When Sc_i^0 in Sc3Ge2 in R-3 (supercell size: 30 atoms, chemical potential limit: Sc-rich) is calculated with BEEF-vdW (remark: doubtful: it includes the strain energy of another functional's geometry), the defect formation energy is 0.50 eV.